First-principles data

HSE06-D3(BJ)//r2SCAN+rVV10 gives the etch step PF3(g) → F (on 1 In) + PF2 (on 1 As) (PF3 breaking its P-F bond) on bare InAs(110) slab (1.57 nm² cell) (remark: not checked against measurements) an adsorption energy E_ads before reaction (negative = exothermic) of -0.48 eV and a ΔE_rxn from isolated reactants to product of 0.08 eV.
r2SCAN+rVV10 with HSE06 band edges + a hydrogenic model with r2SCAN's band mass gives Sr incorporated on the Bi sublattice in BiSbTe3 (P2/m, monoclinic) (an ordered alloy, in the growth that favours it most, with chemical potentials relative to the elements of -4.04 eV for Sr and -0.67 eV for Bi) (remark: an unsure finite-size correction; not checked against measurements) a formation energy at the VBM for charge state 0 of 0.72 eV.
DD-r2SCAN gives Au on Zn's site in zinc-blende ZnSe (F-43m) (net spin 2 μB at charge +1 and 1 μB at charge 0) a configuration-coordinate difference ΔQ between the q = +1 and q = 0 equilibrium geometries of 5.89 amu^½ Å and a largest shift in atomic position between the relaxed +1 and 0 charge states of 0.34 Å.
HSE06-D3(BJ)//r2SCAN+rVV10 gives the reaction O-H* + SnMe(NMe2)3 → O-SnMe(NMe2)2* + HNMe2 (first ligand exchange) on hydroxylated rutile SnO2 (110) surface with terminal and bridging OH densities of 4.7 and 4.7 nm⁻² respectively (1.29 nm² cell) (remark: not checked against measurements; sensitive to the slab's thickness) an E_ads before reaction (negative = bound) of -1.13 eV, a reaction energy from separated reactants to separated products of -1.25 eV, a ΔE_rxn from the separated reactants to the separated products, at the most favourable site found of -1.29 eV, a reaction energy ΔE, separated reactants → adsorbed products (before desorption) of -1.80 eV and a desorption energy of the gaseous product of 0.54 eV.
r2SCAN+rVV10 predicts that the band of the torsion of NH2 bonded to Si (mixed with the wag of NH2 bonded to Si; one mode per cell) at the reacting site before the step N-H* + N-Hf(NH2)3* → (N)2Hf(NH2)2* + NH3 (earlier: HfCl4 binds at N-H and loses Cl as HCl, then NH3 replaces the grafted group's Cl with NH2, releasing HCl (three times)) on β-Si3N4(0001) with 6.0 NH2 and 6.0 NH per nm² (1.5 nm² cell) (remark: not checked against measurements) has an IR intensity per cell with the field normal to the surface of 0.5 km/mol.
r2SCAN+rVV10 predicts that the etch step *Al + *OH + HF(g) → *Al-F + H2O(g) (HF turning OH into H2O) on amorphous Al2O3 surface bearing 7.2 OH per square nanometre (1.11 nm² cell) (remark: not checked against measurements; one patch of a glass that a learned potential made; the surface is metastable, as it has a lower form) has a ΔE (separated reactants → separated products, best site) of -0.73 eV.
ωB97X-D3(BJ) gives the homogeneous gas-phase step Ta(N(CH3)2)5 + H ⟶ H2 + Ta(CH3NCH2)(N(CH3)2)4 a Hirshfeld partial charge on the Ta atom of the first product of 0.73 e, a H–H bond distance (new bond, second product) of 0.76 Å and a Mayer bond order of the newly formed hydrogen–hydrogen bond in the second product of 1.00.
rev-vdW-DF2//r2SCAN+rVV10 predicts that the reaction O-SiH2(NHtBu)* + O3 → O-SiH(NHtBu)(OOOH)* (oxidant's insertion; following O-H* + SiH2(NHtBu)2 → O-SiH2(NHtBu)* + tBuNH2; the grafted Si is bonded to one O of the surface) on silanol-terminated SiO2(101) in the α-cristobalite structure, αOH = 4.9 OH/nm² (single silanols only) (1.63 nm² cell) (remark: not checked against measurements; one determinant describes ozone poorly) has a barrier height referenced to the adsorbed state of 0.02 eV, a transition state energy with respect to the isolated reactants of -0.23 eV, a reverse barrier of 3.15 eV and a ΔE‡_overall, largest rise from any state to a subsequent one of 0.02 eV.
r2SCAN+rVV10 gives a bilayer of ZrSSe (S-Zr-Se from the bottom) in AbC AcB stacking (sites lettered from the bottom, anions in capitals) (remark: not checked against measurements) a VBM at Γ relative to the vacuum level above of -6.252 eV, a layer-resolved VBM weight (layer 1, numbered bottom to top) of 25 %, a layer-resolved VBM weight (layer 2, numbered bottom to top) of 75 %, a M-point conduction-band minimum (CBM) measured from the upper-surface vacuum level of -5.242 eV, a contribution of layer 1 from the bottom to the conduction band minimum of 70 % and a contribution of layer 2 from the bottom to the conduction band minimum of 30 %.
B3LYP-D4/C-PCM predicts that intermediate IM2 in the attack of H3PO4 on SiF3-OSiH3 (a molecular model of SiO2) leading to Si–O cleavage in water (4 further explicit waters, etchant at 1 mol/L, associative path; at this point: adduct) has a Si–O(leaving group) distance of 1.740 Å.
RPBE//r2SCAN+rVV10 gives the etch step *Ta + *OH + HF(g) → *Ta-F + H2O(g) (HF turning OH into H2O) on amorphous Ta2O5 with 4.7 OH per nm² (at a site with one Ta that starts bonded to O at 1.90, O at 1.90, O at 1.90, O at 2.04, O at 2.09 and O at 2.10 Å, 1.27 nm² cell) (remark: not checked against measurements; a higher saddle may lie on the way; one patch of a glass that a learned potential made; the saddle covers only a later part of the step; the surface is metastable, as it has a lower form) a barrier height relative to the separated reactants of 0.04 eV.
DFT (PBEsol) predicts that wurtzite AlN alloyed with Y at 8.33% of the cation sites ((0001) film at +3% biaxial strain, one quasi-random Al44Y4N48 cell, uniform polarization reversal through the layered hexagonal structure) (remark: the same calculation in r2SCAN+rVV10 missed its lab check; real films switch at far lower fields) has an ideal coercive field from the steepest point of the switching energy profile, forward of 19.2 MV/cm and an intrinsic coercive field from the maximum slope of the switching path, backward of 19.2 MV/cm.
DD-r2SCAN gives Re on Si's site in 4H-SiC (P63mc) (in its lowest form at each charge) (remark: not checked against measurements) an Ω_rel for q = +1 with EF at the valence-band maximum of 6.1 Å^3, a charge-state +1 relaxation volume, Fermi level pinned to the conduction band edge of 6.5 Å^3, a formation energy shift per percent of tensile biaxial (001) strain, q = +1, at EF = EV of -219 meV/% and a ∂E_form/∂ε for [100] uniaxial loading with free lateral relaxation, tensile strain positive, charge +1, Fermi energy at the VBM of -87 meV/%.
CCSD(T)//ωB97X-D3(BJ) gives electron-attachment-induced AsH3 loss from gas-phase HfCl4(AsH3) giving HfCl4⁻ (remark: not checked against measurements) a thermodynamic threshold (T = 0 K) of -0.87 eV.
RPBE//rev-vdW-DF2 gives N2O* dissociation to NO* and N* on the PhEt-covered Mo(110) surface (1.7 PhEt/nm²) (1.75 nm² cell, PhEt: ethylbenzene) (remark: the search may have missed a lower arrangement of the layer; the clean surface's cell may differ in width; the clean surface's value is doubtful) a transition-state energy relative to that on the clean surface, both referenced to the gas phase of 0.06 eV.
harmonic transition-state theory on optB88-vdW//rev-vdW-DF2 gives the reaction Al(CH3CH(CH2)CH3)2(Cp)* → Al(CH3CH(CH2)CH3)(Cp)* + CH3CH(CH2)CH3* on Al-terminated Ni2Al3(10-11) (remark: the same calculation in rev-vdW-DF2 missed its lab check on barriers) a log10 of the site-normalized backward rate constant in s⁻¹ at unit coverages, 300 °C of 4.6 and a log10 γ at 300 °C, γ = reaction probability per gas-surface collision of 0.0.
r2SCAN+rVV10//rev-vdW-DF2 predicts that CH2CHCH2 adsorbed on Ni-terminated δ-Ni2Si(100) (axes b < a < c) precovered with 1.9 Cl per nm² (1.05 nm² cell) (remark: the same calculation in rev-vdW-DF2 missed its lab check on clean surfaces) has a formation energy relative to CH4(g) and H2(g) of 2.24 eV and a shift in adsorption energy vs. the clean surface (positive if weaker) of 0.07 eV.
DFT (r2SCAN) predicts that an O atom (bonded to 3 In and 1 Zn; 3.56 Å from the defect) at interstitial H (charge -1; as a hydroxyl; nearest metals Zn at 2.5 Å, In at 2.6 Å, In at 2.6 Å, Ga at 2.6 Å and In at 2.9 Å) in non-crystalline In–Ga–Zn oxide with [In]:[Ga]:[Zn] = 3:1:1 (remark: such values missed their lab check; a learned potential made the glass; metals trap two of the electrons, and in HSE06 such forms are almost never as stable as charge +1; includes a lasting rearrangement of the glass) has a nuclear quadrupole coupling constant C_Q of ¹⁷O of 1.79 MHz and a quadrupole asymmetry parameter η of 0.52.
DFT (r2SCAN) predicts that hydrogen-occupied oxygen vacancy (one H) in a-In-Sn-Zn-O, metal atomic ratio In:Sn:Zn = 1:1:1 (mean over sites) (remark: a learned potential made the glass; not checked against measurements; leaves out levels buried in the valence band, so may be too shallow; some of its traps are shallow in r2SCAN, and may ionise in a larger cell) has a filled KS defect level referenced to the conduction-band minimum, charge -1 of -0.05 eV.
RPBE on rescaled r2SCAN geometries gives interstitial P in Ni3Si (Pm-3m) (another low site, P next to 8 Ni and 2 Si, host Ni displaced off the lattice sites, 1.01 Å from the nearest ideal Ni site) (remark: not checked against measurements; the small cell strains the interstitial, raising its energy) an energy relative to the most stable r2SCAN site (P with 6 Ni and 2 Si neighbors) excluding zero-point energy of 0.09 eV.
DFT (r2SCAN) gives a Zn atom (bonded to 3 O; to 4 O without the defect; 2.71 Å from the defect) at an O vacancy (charge 0; the missing O was bonded to 1 In and 3 Zn; nearest metals Zn at 1.7 Å, In at 2.4 Å, Zn at 2.4 Å, Zn at 2.7 Å and Zn at 3.0 Å) in amorphous indium-zinc oxide (1:2 In:Zn) (remark: not checked against measurements; a learned potential made the glass; with the core hole its sign may differ) an initial-state Zn 1s binding energy relative to the average for zinc in the defect-free film of 0.73 eV and an initial-state zinc 1s core-electron binding energy minus that of the same atom without the defect of 0.62 eV.
hybrid DFT (HSE06) predicts that Ru incorporated on the In sublattice in bixbyite In2O3 (Ia-3, cubic) (charge +1, spin 1, on the In site with 6 O at a mean 2.18 Å, about Ci symmetry, nucleus: In with 6 O at 2.12 to 2.29 Å, 3.34 Å from the atom with the most spin, mean of 2 alike) (remark: the sign means little, as η is near 1) has a NQCC of ¹¹⁵In of -134 MHz and a η of 0.90.
HSE06 on r2SCAN geometries gives an O atom (bonded to 1 In, 1 Ga and 2 Zn; 3.19 Å from the defect) at an O vacancy holding one H (charge +1; as H on metal; the missing O was bonded to 2 In and 1 Ga; nearest metals In at 2.1 Å, In at 2.3 Å, Ga at 2.7 Å, Zn at 3.0 Å and Ga at 3.2 Å) in amorphous In-Ga-Zn oxide (In:Ga:Zn = 2:1:3) (remark: such values missed their lab check; a learned potential made the glass; includes a lasting rearrangement of the glass) a nuclear quadrupole coupling constant C_Q of ¹⁷O of 1.64 MHz.
DFT (r2SCAN) predicts that ZrO2 (polar orthorhombic Pca2₁) doped with Ga on 12.5% of the cation sublattice and charge-balanced by vacancies on 3.12% of O sites ((111) film at 0% biaxial strain, one quasi-random Zr28Ga4O62 cell) (remark: not checked against measurements; the polar phase is strongly distorted) has a ⟨ε^S⟩, static relative permittivity of 30.8, an εzz^S (static, z along the film normal) of 35.4, a mean optical dielectric constant of 4.84, an εa at fixed strain (static, long axis) of 20.9, a clamped static relative permittivity along b of 30.3 and a static dielectric constant parallel to the polarization axis c at constant strain of 41.1.
DFT (r2SCAN) predicts that an O atom (bonded to 1 In, 2 Ga and 1 Zn; 3.87 Å from the defect) at interstitial H (charge -1; as a hydroxyl; nearest metals Zn at 2.4 Å, Ga at 2.6 Å, Zn at 2.6 Å, Ga at 2.7 Å and Zn at 2.8 Å) in non-crystalline In–Ga–Zn oxide with [In]:[Ga]:[Zn] = 1:1:4 (remark: not checked against measurements; a learned potential made the glass; the structure isn't a minimum in HSE06; it may ionize in a larger cell; metals trap two of the electrons, and in HSE06 such forms are almost never as stable as charge +1; includes a lasting rearrangement of the glass; without the cell's charged background, about 0.2 eV higher per unit of positive charge; with the core hole its sign may differ) has an initial-state O 1s binding energy relative to the average for oxygen in the defect-free film of 0.18 eV and an initial-state oxygen 1s core-electron binding energy minus that of the same atom without the defect of -0.42 eV.
PBEsol on HSE06 geometries gives O on P's site next to interstitial H in zinc-blende GaP (F-43m) (charge +1, spin 1/2, about Cs symmetry, nucleus: H with 1 O at 0.99 Å, part of the defect, 2.19 Å from the atom with the most spin) (remark: this charge is never the stable one) a ¹H isotropic hyperfine coupling constant of -0.65 MHz, a T(¹H) (A∥ = A_iso + 2T) of 18.3 MHz and a spin density integrated over the atom's Voronoi cell of 0.218 electrons.
r2SCAN ΔSCF on r2SCAN+rVV10 geometries predicts that an F atom (bonded to La of the surface; accepting 3 H bonds from O) of reacted XeF2 (split into Xe (with no bond to the surface) and 2 × F (on La)) on hydroxyl-terminated hexagonal La2O3(0001) with a surface OH density of 10.0 nm⁻² (coverage 0.83 per nm²) (remark: not checked against measurements; one of several forms of this termination; the surface is metastable, as it has a lower form; other products may be lower) has an initial-state component of the F 1s binding energy shift with respect to F bound to Xe in gaseous XeF2 of -3.79 eV.
DFT (PBEsol) gives sphalerite-type Al0.67Sc0.33N with Mg and Ti occupying 4.17% and 4.17% of the cation sublattice, respectively (stress-free, one quasi-random Al28Sc16Ti2Mg2N48 cell) (remark: not checked against measurements) an energy relative to the wurtzite phase of 110.9 meV per formula unit.
r2SCAN molecular dynamics predicts that a recoiling As atom in AlAs (F-43m) (bonded to 4 Al, 144-atom cell at 0 K, kicked about 3° off [110], 33° from pointing at a bonded neighbour, on a line that passes 0.2 Å from the As atom 4.0 Å ahead, one trajectory after a recoil of 32.6 eV) has a PKA kinetic energy at t = 6.18 fs of 30.61 eV, a PKA kinetic energy at t = 8.74 fs of 28.50 eV, a PKA kinetic energy at t = 12.78 fs of 24.41 eV, a PKA kinetic energy at t = 18.66 fs of 20.65 eV, a PKA kinetic energy at t = 26.61 fs of 16.89 eV and a PKA kinetic energy at t = 40.96 fs of 4.53 eV.
DFT (PBEsol) gives the band of the antisymmetric Mo-O stretch of O bonded to In and Mo (one mode per cell) at the reacting site after the step MoO2Cl2 → MoO2Cl* + Cl* on uncovered InP(110) (1.5 nm² cell) (remark: not checked against measurements; the product may have lower forms) an IR intensity per cell with the field normal to the surface of 0.0 km/mol.
HSE06 on r2SCAN geometries predicts that an In atom (bonded to 5 O; 2.59 Å from the defect) at an O vacancy holding one H (charge +1; as H on metal; the missing O was bonded to 1 In and 2 Ga; nearest metals Ga at 1.7 Å, Ga at 1.8 Å, In at 2.6 Å, Ga at 3.3 Å and In at 3.7 Å) in amorphous indium-gallium oxide (1:5 In:Ga) (remark: such values missed their lab check, which had only other elements; a learned potential made the glass) has a nuclear quadrupole interaction constant C_Q(¹¹⁵In) of -283 MHz.
hybrid DFT (HSE06) gives the Zn vacancy adjacent to Ag incorporated on the Zn sublattice in wurtzite ZnO (charge 0, spin 1/2, about Cs symmetry) a total net spin on silver atoms of 0.00 electrons, a total net spin on oxygen atoms of 0.99 electrons and a total net spin on zinc atoms of 0.01 electrons.